DFT results

- Ba₂Au₄Ge₅ (Fmmm): DFT-r2SCAN atomic volume 23.2 A^3/atom
- bismuth orthophosphate (Pmn2₁): DFT-r2SCAN Bi-site V_zz -23.0 ×10²¹ V/m², quadrupole asymmetry parameter for bismuth 0.29, Bi NQCC (absolute value) 235 MHz, maximum bismuth nuclear quadrupole resonance (NQR) frequency 38.9 MHz, P-site V_zz 1.84 ×10²¹ V/m², quadrupole asymmetry parameter for phosphorus 0.72
- Zr₃FeGe₂ (Pnma): DFT-r2SCAN net magnetization 0.00 μB per atom
- V₂MoO₈ (Cmm2): r2SCAN+SOC r²SCAN energy gap with spin-orbit interaction 1.16 eV